HSE06 gives interstitial Be in anatase TiO2 (I41/amd) (in the lowest form on its migration path) (remark: not checked against measurements) a lowest eigenvalue of the elastic dipole tensor in charge state +2, with the Fermi level at the VBM (positive for lattice expansion) of 3.9 eV, an intermediate principal component of the defect elastic dipole in charge state +2, Fermi energy at the valence-band maximum, positive for a defect that expands the host of 3.9 eV and a maximum eigenvalue of the elastic dipole tensor Pij for q = +2 and EF = E_VBM (positive = expansive) of 6.8 eV.
r2SCAN molecular dynamics predicts that the recoil ejection of SiBr from the surface of clean Si(100)-p(2×2) buckled-dimer surface after addition of 0.8 HBr per nm² (COM kick to SiBr along the outward normal, E_recoil = 17.86 eV, 3 Si-Si bonds to slab, group's Si at depth 2.09 Å from topmost atom, A_cell = 1.18 nm², T = 0 K, one run) has a sphere-integrated magnetic moment on the SiBr fragment after 74.77 fs of 0.02 μB, a sphere-integrated magnetic moment on the SiBr fragment after 89.33 fs of 0.10 μB, a sphere-integrated magnetic moment on the SiBr fragment after 102.41 fs of 0.11 μB and a sphere-integrated magnetic moment on the SiBr fragment after 115.61 fs of 0.11 μB.
r2SCAN gives Ir migration by the vacancy mechanism in NbSi2 (P6222) (on Nb's site, paired with a vacancy of Nb) a QB(Ir, TS) from Bader charge analysis of -1.27 e, a μ(Ir) at the transition state of 0 μB, a defect relaxation volume in the saddle-point configuration of -1.1 Å^3, a d_min(Ir-Si) at the TS of 2.52 Å and a d_min(Ir-Nb) at the TS of 3.08 Å.
PBE0-D3(BJ) on r2SCAN+rVV10 geometries gives one NO molecule in low-density SiO2 glass (at the migration bottleneck of one glass model, centred 3.23 Å from the nearest atom before gas insertion, tightest contact 3.22 Å from guest N to host O) (remark: not checked against measurements; the glass is a bond-switching model; the search can miss sites where the gas takes an electron or reacts; the top is approximate, as no saddle converged) a gas permeation barrier, taken as the maximum insertion energy along the easiest path through the glass with respect to the free gas of -0.19 eV and a diffusion activation energy ED (maximum along the most favourable pathway through the glass, measured from the most stable site) of 0.07 eV.
LDA gives cation-codoped polar orthorhombic Hf0.5Zr0.5O2 containing Sc (6.25% of cation sites) and P (6.25% of cation sites) (fully relaxed (zero stress), one Hf14Zr14Sc2P2O64 SQS realization, single ferroelectric domain, Voigt axes 1 ∥ long lattice vector and 3 ∥ P counted from fluorite) (remark: not checked against measurements; uncertain, as one strain is very soft; linear only in small strains) a d31 piezoelectric coefficient of 0.8 pm/V, a d32 piezoelectric coefficient of -4.0 pm/V, a d15 piezoelectric coefficient of 2.8 pm/V and a d24 piezoelectric coefficient of 9.9 pm/V.
binary-encounter-Bethe (BEB) theory on G0W0 levels//ωB97X-D3(BJ) predicts that gaseous Si(OH)(OMe)2 (name: hydroxodimethoxosilicon) (remark: not checked against measurements) has a total cross section for ionization by electron impact at 10 eV of 0.198 Å², a total cross section for ionization by electron impact at 12 eV of 0.491 Å², a total cross section for ionization by electron impact at 15 eV of 1.69 Å², a total cross section for ionization by electron impact at 20 eV of 4.55 Å², a total cross section for ionization by electron impact at 30 eV of 9.09 Å² and a total cross section for ionization by electron impact at 50 eV of 13.2 Å².
optB88-vdW//rev-vdW-DF2 gives the surface reaction OC(O)CCO_ads → CC(O)O_ads + CO_ads over Ir(100) (remark: the same calculation in rev-vdW-DF2 missed its lab check) an activation barrier relative to the adsorbed reactant of 0.45 eV.
B3LYP-D4/C-PCM with 12 explicit outer waters predicts that aqueous-phase [Ce(C3H3O4)(H2O)7]3+ (tricapped trigonal prismatic, singlet, ligand bound by 2 carboxyl O, protonated at carboxyl O; ligand, in any protonation state: malonate) has an average Ce–O(carboxyl) bond length of 2.335 Å, an average Ce–O distance to the coordinated water molecules of 2.471 Å, a no. of H-bonds donated to outer H₂O of 13 and a number of H-bonds accepted from outer-shell waters of 2.
r2SCAN molecular dynamics gives the recoil ejection of Hf from the surface of amorphous HfO2 with 6.7 OH per nm² (kick along the outward normal to the Hf atom, which has 7 Hf-O bonds to the surface and lies 4.27 Å below the highest atom, 1.19 nm² cell at 0 K, one trajectory after a recoil of 27.55 eV, the departing fragment being the kicked atoms with any ligands that hung on them, less any that have broken away) (remark: a learned potential made the glass) a sum of the atomic-sphere magnetic moments of the departing fragment at 79.3 fs of 0.00 μB, a sum of the atomic-sphere magnetic moments of the departing fragment at 97.3 fs of 0.00 μB, a sum of the atomic-sphere magnetic moments of the departing fragment at 119.8 fs of 0.00 μB, a sum of the atomic-sphere magnetic moments of the departing fragment at 145.3 fs of 0.05 μB, a sum of the atomic-sphere magnetic moments of the departing fragment at 172.3 fs of 0.04 μB and a sum of the atomic-sphere magnetic moments of the departing fragment at 196.3 fs of 0.06 μB.
LAK on r2SCAN geometries predicts that an In atom (neighbours O at 2.01, 2.05, 2.09 and 2.09 Å; nearest metal In at 3.27 Å; 6.77 Å from the defect) at an O vacancy holding one H (charge 0; as H on metal; the missing O was bonded to 2 In and 1 Ga; nearest metals Ga at 2.1 Å, In at 2.4 Å, In at 2.8 Å, In at 3.2 Å and In at 3.5 Å) in amorphous indium gallium zinc oxide with an atomic ratio of In:Ga:Zn = 10:1:1 (remark: not checked against measurements; a learned potential made the glass; it may ionize in a larger cell; the isotropic part lacks core polarization; this form is never the stable one in HSE06) has an isotropic part of the ¹¹⁵In hyperfine tensor of 155 MHz, a principal hyperfine parameter Aii of ¹¹⁵In (smallest in magnitude) of 150 MHz, a principal hyperfine parameter Aii of ¹¹⁵In (second largest in magnitude) of 151 MHz and a largest-magnitude principal value of the ¹¹⁵In hyperfine tensor of 166 MHz.
PBEsol ΔSCF on HSE06+D3(BJ) geometries gives an S atom (bonded to 1 S at 2.02 Å and 3 Mo at 2.39 to 2.40 Å; bonded to the added S; 1.4 Å into the monolayer MoS2 from the interface) at S on O's site (charge +2; 0.6 Å into the amorphous Al2O3 from the interface) in a stack of amorphous Al2O3 on monolayer MoS2 (remark: atoms' shifts narrowly missed their lab check; one small model of the interface; includes a wider rearrangement of the stack; atoms move off their sites) a S 2p BE shift with respect to the mean line of pristine 1L MoS2 of 2.19 eV, an initial-state part of the S 2p shift (relative to the mean line inside the monolayer MoS2 without the defect) of 2.18 eV and a final-state (screening) part of the S 2p shift (relative to the mean line inside the monolayer MoS2 without the defect) of 0.01 eV.
HISS predicts that V_Se+Cl near the a-HfO2/1L-WSe2 interface (distance to interface 1 = 1.6 Å, in 1L-WSe2) (remark: one site in one model; a metastable level in HSE06; its depth differs with its charge; the same calculation in HSE06 missed its lab check) has a trap energy above the valence band of 1L WSe2, 0/-1 transition of 0.99 eV.